Relaxed structures from a DFT study of Al(C2H5)Cl adsorbed on Al-terminated Ni2Al3(10-11)

They can include metastable forms and reference structures, such as a clean host or a free molecule. Learned potentials proposed many of the starting structures, and made any amorphous part.

A slab (Al61C2ClH5Ni30), relaxed in rev-vdW-DF2 with the first 50 atoms held:
99
Lattice="11.7163 0 0 -5.5533 10.3166 0 0 0 27.5" pbc="T T F"
Al 5.361 1.13 6
Al 1.908 3.193 6
Al -1.546 5.256 6
Al 6.716 7.32 6
Al 3.262 9.383 6
Al 2.685 0.572 6.108
Al 8.154 1.882 6.054
Al -0.769 2.635 6.108
Al 4.7 3.946 6.054
Al 7.493 4.698 6.108
Al 1.246 6.009 6.054
Al 4.039 6.762 6.108
Al -2.208 8.072 6.054
Al 0.585 8.825 6.108
Al 6.055 10.136 6.054
Ni 9.837 0.777 7.418
Ni 6.383 2.841 7.418
Ni 2.929 4.904 7.418
Ni -0.524 6.967 7.418
Ni -3.978 9.031 7.418
Ni 7.162 0.221 7.528
Ni 3.708 2.284 7.528
Ni 0.254 4.348 7.528
Ni -3.2 6.411 7.528
Ni 5.063 8.474 7.528
Al 2.598 0.427 8.839
Al -0.856 2.49 8.839
Al 7.407 4.553 8.839
Al 3.953 6.617 8.839
Al 0.499 8.68 8.839
Al 5.391 1.179 8.892
Al 8.184 1.932 8.946
Al 1.937 3.243 8.892
Al 4.73 3.995 8.946
Al -1.517 5.306 8.892
Al 1.276 6.059 8.946
Al 6.746 7.369 8.892
Al -2.178 8.122 8.946
Al 3.292 9.433 8.892
Al 6.085 10.185 8.946
Ni 7.074 0.074 10.257
Ni 3.62 2.138 10.257
Ni 0.166 4.201 10.257
Ni -3.287 6.264 10.257
Ni 4.975 8.328 10.257
Ni 0.945 1.582 10.366
Ni 9.207 3.645 10.366
Ni 5.753 5.708 10.366
Ni 2.299 7.771 10.366
Ni -1.155 9.835 10.366
Al 8.088 1.806 11.641
Al 1.211 5.915 11.641
Al -2.263 7.986 11.638
Al 6.005 10.046 11.638
Al 2.622 0.467 11.733
Al -0.85 2.503 11.698
Al 4.64 3.844 11.671
Al 7.42 4.567 11.705
Al 3.958 6.636 11.705
Al 0.508 8.692 11.698
Al 5.413 1.206 11.814
Al 1.95 3.275 11.813
Al -1.487 5.346 11.767
Al 6.764 7.401 11.763
Al 3.313 9.478 11.767
Ni 0.839 1.392 13.165
Ni 9.12 3.459 13.189
Ni 5.652 5.539 13.166
Ni 2.178 7.607 13.189
Ni -3.949 9.08 13.24
Ni -1.271 9.652 13.165
Ni 9.875 0.871 13.269
Ni 6.416 2.943 13.261
Ni 3.004 4.983 13.26
Ni -0.46 7.045 13.269
Al 7.954 1.617 14.406
Al -0.691 2.705 14.448
Al 1.107 5.707 14.406
Al -2.361 7.8 14.415
Al 0.609 8.927 14.448
Al 5.888 9.871 14.415
Al 2.638 0.493 14.525
Al 7.542 4.751 14.458
Al -1.544 5.234 14.464
Al 4.062 6.829 14.458
Al 6.699 7.291 14.473
Al 3.241 9.374 14.464
Al 5.279 1.147 14.569
Al 1.961 3.129 14.565
Al 4.648 3.859 14.592
Al 3.57 2.06 16.491
Cl 4.791 4.093 16.928
H 1.335 0.294 17.837
H -2.745 9.627 17.823
C 2.304 0.144 18.341
C 3.154 1.421 18.323
H 4.11 1.261 18.851
H 2.641 2.239 18.857
H -3.466 10.121 19.366

A slab (Al61C2ClH5Ni30), relaxed in rev-vdW-DF2 with the first 50 atoms held:
99
Lattice="11.7163 0 0 -5.5533 10.3166 0 0 0 27.5" pbc="T T F"
Al 5.361 1.13 6
Al 1.908 3.193 6
Al -1.546 5.256 6
Al 6.716 7.32 6
Al 3.262 9.383 6
Al 2.685 0.572 6.108
Al 8.154 1.882 6.054
Al -0.769 2.635 6.108
Al 4.7 3.946 6.054
Al 7.493 4.698 6.108
Al 1.246 6.009 6.054
Al 4.039 6.762 6.108
Al -2.208 8.072 6.054
Al 0.585 8.825 6.108
Al 6.055 10.136 6.054
Ni 9.837 0.777 7.418
Ni 6.383 2.841 7.418
Ni 2.929 4.904 7.418
Ni -0.524 6.967 7.418
Ni -3.978 9.031 7.418
Ni 7.162 0.221 7.528
Ni 3.708 2.284 7.528
Ni 0.254 4.348 7.528
Ni -3.2 6.411 7.528
Ni 5.063 8.474 7.528
Al 2.598 0.427 8.839
Al -0.856 2.49 8.839
Al 7.407 4.553 8.839
Al 3.953 6.617 8.839
Al 0.499 8.68 8.839
Al 5.391 1.179 8.892
Al 8.184 1.932 8.946
Al 1.937 3.243 8.892
Al 4.73 3.995 8.946
Al -1.517 5.306 8.892
Al 1.276 6.059 8.946
Al 6.746 7.369 8.892
Al -2.178 8.122 8.946
Al 3.292 9.433 8.892
Al 6.085 10.185 8.946
Ni 7.074 0.074 10.257
Ni 3.62 2.138 10.257
Ni 0.166 4.201 10.257
Ni -3.287 6.264 10.257
Ni 4.975 8.328 10.257
Ni 0.945 1.582 10.366
Ni 9.207 3.645 10.366
Ni 5.753 5.708 10.366
Ni 2.299 7.771 10.366
Ni -1.155 9.835 10.366
Al 8.088 1.806 11.641
Al 1.211 5.915 11.641
Al -2.263 7.986 11.638
Al 6.005 10.046 11.638
Al 2.622 0.467 11.733
Al -0.85 2.503 11.698
Al 4.64 3.844 11.671
Al 7.42 4.567 11.705
Al 3.958 6.636 11.705
Al 0.507 8.692 11.698
Al 5.413 1.206 11.813
Al 1.95 3.275 11.813
Al -1.487 5.346 11.767
Al 6.764 7.401 11.763
Al 3.313 9.478 11.767
Ni 0.839 1.392 13.165
Ni 9.12 3.459 13.189
Ni 5.652 5.539 13.166
Ni 2.178 7.607 13.189
Ni -3.949 9.08 13.239
Ni -1.271 9.652 13.165
Ni 9.875 0.871 13.269
Ni 6.417 2.944 13.261
Ni 3.005 4.983 13.26
Ni -0.46 7.045 13.269
Al 7.954 1.617 14.406
Al -0.69 2.705 14.448
Al 1.108 5.707 14.406
Al -2.361 7.8 14.415
Al 0.61 8.928 14.447
Al 5.888 9.872 14.416
Al 2.638 0.493 14.527
Al 7.542 4.751 14.458
Al -1.544 5.233 14.464
Al 4.062 6.829 14.458
Al 6.699 7.291 14.473
Al 3.241 9.374 14.464
Al 5.278 1.147 14.568
Al 1.962 3.129 14.566
Al 4.648 3.859 14.593
Al 3.571 2.06 16.492
Cl 4.791 4.096 16.927
H 1.399 0.218 17.835
H -2.644 9.609 17.851
C 3.17 1.42 18.327
C 2.368 0.113 18.352
H 4.128 1.301 18.861
H 2.623 2.223 18.851
H -3.401 10.094 19.379

A slab (Al61C2ClH5Ni30), relaxed in rev-vdW-DF2 with the first 50 atoms held:
99
Lattice="11.7163 0 0 -5.5533 10.3166 0 0 0 27.5" pbc="T T F"
Al 5.361 1.13 6
Al 1.908 3.193 6
Al -1.546 5.256 6
Al 6.716 7.32 6
Al 3.262 9.383 6
Al 2.685 0.572 6.108
Al 8.154 1.882 6.054
Al -0.769 2.635 6.108
Al 4.7 3.946 6.054
Al 7.493 4.698 6.108
Al 1.246 6.009 6.054
Al 4.039 6.762 6.108
Al -2.208 8.072 6.054
Al 0.585 8.825 6.108
Al 6.055 10.136 6.054
Ni 9.837 0.777 7.418
Ni 6.383 2.841 7.418
Ni 2.929 4.904 7.418
Ni -0.524 6.967 7.418
Ni -3.978 9.031 7.418
Ni 7.162 0.221 7.528
Ni 3.708 2.284 7.528
Ni 0.254 4.348 7.528
Ni -3.2 6.411 7.528
Ni 5.063 8.474 7.528
Al 2.598 0.427 8.839
Al -0.856 2.49 8.839
Al 7.407 4.553 8.839
Al 3.953 6.617 8.839
Al 0.499 8.68 8.839
Al 5.391 1.179 8.892
Al 8.184 1.932 8.946
Al 1.937 3.243 8.892
Al 4.73 3.995 8.946
Al -1.517 5.306 8.892
Al 1.276 6.059 8.946
Al 6.746 7.369 8.892
Al -2.178 8.122 8.946
Al 3.292 9.433 8.892
Al 6.085 10.185 8.946
Ni 7.074 0.074 10.257
Ni 3.62 2.138 10.257
Ni 0.166 4.201 10.257
Ni -3.287 6.264 10.257
Ni 4.975 8.328 10.257
Ni 0.945 1.582 10.366
Ni 9.207 3.645 10.366
Ni 5.753 5.708 10.366
Ni 2.299 7.771 10.366
Ni -1.155 9.835 10.366
Al 8.092 1.811 11.635
Al 1.212 5.927 11.643
Al -2.27 7.991 11.648
Al 6.011 10.048 11.636
Al 2.617 0.459 11.729
Al -0.845 2.51 11.698
Al 4.639 3.841 11.67
Al 3.961 6.635 11.709
Al 0.509 8.696 11.703
Al 5.42 1.209 11.762
Al 1.952 3.291 11.76
Al 7.444 4.6 11.759
Al -1.471 5.349 11.758
Al 6.753 7.396 11.82
Al 3.313 9.481 11.767
Ni 5.651 5.516 13.128
Ni 0.832 1.405 13.18
Ni 9.113 3.452 13.179
Ni 2.191 7.59 13.214
Ni -1.276 9.644 13.208
Ni 9.878 0.885 13.25
Ni 6.387 2.924 13.259
Ni 3.002 4.972 13.279
Ni -0.452 7.065 13.253
Ni -3.94 9.11 13.266
Al 5.255 1.174 14.444
Al 7.953 1.6 14.398
Al -0.698 2.738 14.442
Al 1.984 3.129 14.443
Al 1.073 5.686 14.398
Al -2.38 7.783 14.424
Al 0.636 8.942 14.449
Al 5.88 9.871 14.399
Al 2.671 0.572 14.512
Al -1.587 5.263 14.451
Al 4.11 6.82 14.452
Al 3.274 9.368 14.461
Al 4.627 3.84 14.631
Al 7.522 4.612 14.59
Al 6.693 7.279 14.582
Al 6.684 5.709 16.746
Cl 4.728 4.371 16.953
H -3.315 7.991 18.024
H -2.338 6.514 18.104
C 7.255 6.201 18.574
C -3.179 7.047 18.578
H 6.432 6.742 19.071
H 7.401 5.271 19.151
H -2.86 7.313 19.599

A slab (Al61C2ClH5Ni30), relaxed in rev-vdW-DF2 with the first 50 atoms held:
99
Lattice="11.7163 0 0 -5.5533 10.3166 0 0 0 27.5" pbc="T T F"
Al 5.361 1.13 6
Al 1.908 3.193 6
Al -1.546 5.256 6
Al 6.716 7.32 6
Al 3.262 9.383 6
Al 2.685 0.572 6.107
Al 8.154 1.882 6.054
Al -0.769 2.635 6.107
Al 4.7 3.946 6.054
Al 7.493 4.698 6.107
Al 1.246 6.009 6.054
Al 4.039 6.762 6.107
Al -2.208 8.072 6.054
Al 0.585 8.825 6.107
Al 6.055 10.136 6.054
Ni 9.837 0.777 7.418
Ni 6.383 2.841 7.418
Ni 2.929 4.904 7.418
Ni -0.524 6.967 7.418
Ni -3.978 9.031 7.418
Ni 7.162 0.221 7.528
Ni 3.708 2.284 7.528
Ni 0.254 4.348 7.528
Ni -3.2 6.411 7.528
Ni 5.063 8.474 7.528
Al 2.598 0.427 8.839
Al -0.856 2.49 8.839
Al 7.407 4.553 8.839
Al 3.953 6.617 8.839
Al 0.499 8.68 8.839
Al 5.391 1.179 8.892
Al 8.184 1.932 8.946
Al 1.937 3.243 8.892
Al 4.73 3.995 8.946
Al -1.517 5.306 8.892
Al 1.276 6.059 8.946
Al 6.746 7.369 8.892
Al -2.178 8.122 8.946
Al 3.292 9.433 8.892
Al 6.085 10.185 8.946
Ni 7.074 0.074 10.257
Ni 3.62 2.138 10.257
Ni 0.166 4.201 10.257
Ni -3.287 6.264 10.257
Ni 4.975 8.328 10.257
Ni 0.945 1.582 10.366
Ni 9.207 3.645 10.366
Ni 5.753 5.708 10.366
Ni 2.299 7.771 10.366
Ni -1.155 9.835 10.366
Al 8.105 1.794 11.639
Al 4.636 3.87 11.64
Al -2.243 7.978 11.641
Al 5.999 10.05 11.638
Al 2.606 0.438 11.697
Al -0.83 2.533 11.739
Al 7.413 4.566 11.699
Al 1.185 5.907 11.672
Al 3.967 6.631 11.703
Al 0.504 8.698 11.704
Al 5.412 1.225 11.768
Al 1.962 3.27 11.809
Al -1.504 5.338 11.817
Al 6.776 7.41 11.767
Al 3.31 9.465 11.761
Ni 9.866 0.826 13.237
Ni 0.827 1.398 13.165
Ni 9.104 3.456 13.169
Ni 5.665 5.522 13.189
Ni 2.198 7.602 13.163
Ni -1.277 9.671 13.189
Ni 6.42 2.934 13.271
Ni 2.964 5.009 13.255
Ni -0.449 7.045 13.261
Ni -3.914 9.109 13.27
Al 2.71 0.681 14.445
Al 7.988 1.619 14.416
Al 4.493 3.677 14.404
Al 7.571 4.769 14.447
Al -2.346 7.771 14.406
Al 5.902 9.864 14.416
Al 5.342 1.12 14.466
Al -0.821 2.545 14.543
Al 4.087 6.813 14.456
Al 6.718 7.297 14.464
Al 0.609 8.892 14.456
Al 3.245 9.353 14.469
Al 1.814 3.218 14.554
Al -1.494 5.194 14.577
Al 1.197 5.922 14.597
Al 0.102 4.128 16.493
Cl 1.361 6.186 16.91
H -0.777 2.628 18.343
C -0.079 3.484 18.36
H 1.746 2.271 18.451
H -0.575 4.276 18.948
C 1.251 3.081 19.011
H 1.956 3.926 19.047
H 1.111 2.727 20.045

A slab (Al61C2ClH5Ni30), relaxed in rev-vdW-DF2 with the first 50 atoms held:
99
Lattice="11.7163 0 0 -5.5533 10.3166 0 0 0 27.5" pbc="T T F"
Al 5.361 1.13 6
Al 1.908 3.193 6
Al -1.546 5.256 6
Al 6.716 7.32 6
Al 3.262 9.383 6
Al 2.685 0.572 6.108
Al 8.154 1.882 6.054
Al -0.769 2.635 6.108
Al 4.7 3.946 6.054
Al 7.493 4.698 6.108
Al 1.246 6.009 6.054
Al 4.039 6.762 6.108
Al -2.208 8.072 6.054
Al 0.585 8.825 6.108
Al 6.055 10.136 6.054
Ni 9.837 0.777 7.418
Ni 6.383 2.841 7.418
Ni 2.929 4.904 7.418
Ni -0.524 6.967 7.418
Ni -3.978 9.031 7.418
Ni 7.162 0.221 7.528
Ni 3.708 2.284 7.528
Ni 0.254 4.348 7.528
Ni -3.2 6.411 7.528
Ni 5.063 8.474 7.528
Al 2.598 0.427 8.839
Al -0.856 2.49 8.839
Al 7.407 4.553 8.839
Al 3.953 6.617 8.839
Al 0.499 8.68 8.839
Al 5.391 1.179 8.892
Al 8.184 1.932 8.946
Al 1.937 3.243 8.892
Al 4.73 3.995 8.946
Al -1.517 5.306 8.892
Al 1.276 6.059 8.946
Al 6.746 7.369 8.892
Al -2.178 8.122 8.946
Al 3.292 9.433 8.892
Al 6.085 10.185 8.946
Ni 7.074 0.074 10.257
Ni 3.62 2.138 10.257
Ni 0.166 4.201 10.257
Ni -3.287 6.264 10.257
Ni 4.975 8.328 10.257
Ni 0.945 1.582 10.366
Ni 9.207 3.645 10.366
Ni 5.753 5.708 10.366
Ni 2.299 7.771 10.366
Ni -1.155 9.835 10.366
Al 8.121 1.794 11.636
Al 4.645 3.866 11.636
Al 1.205 5.915 11.648
Al -2.264 8.003 11.643
Al 2.61 0.443 11.709
Al 7.42 4.572 11.698
Al 3.973 6.648 11.729
Al 0.508 8.697 11.703
Al 5.992 10.032 11.67
Al 5.424 1.222 11.767
Al -0.832 2.545 11.76
Al 1.958 3.262 11.819
Al -1.5 5.366 11.758
Al 6.781 7.406 11.76
Al 3.304 9.472 11.762
Ni 0.824 1.401 13.127
Ni 9.083 3.47 13.18
Ni 5.651 5.525 13.18
Ni 2.189 7.574 13.208
Ni -1.263 9.653 13.214
Ni 9.909 0.82 13.259
Ni 6.459 2.927 13.251
Ni 2.982 4.976 13.266
Ni -0.473 7.077 13.253
Ni -3.952 9.127 13.279
Al 8.001 1.571 14.398
Al 4.551 3.667 14.399
Al 7.55 4.81 14.442
Al 1.074 5.72 14.424
Al 6.624 7.356 14.443
Al -2.409 7.766 14.398
Al 0.664 8.925 14.448
Al 3.351 9.311 14.444
Al 2.702 0.661 14.453
Al 5.342 1.133 14.461
Al -1.521 5.224 14.451
Al 4.047 6.75 14.512
Al -0.858 2.619 14.593
Al 1.883 3.154 14.579
Al 5.996 10.019 14.63
Al 0.511 2.394 16.746
Cl 0.254 0.039 16.951
H 1.761 4.963 18.027
H 0.002 5.155 18.123
C 0.7 3.122 18.575
C 0.865 4.649 18.587
H 1.562 2.634 19.062
H -0.189 2.822 19.158
H 0.963 5.047 19.609
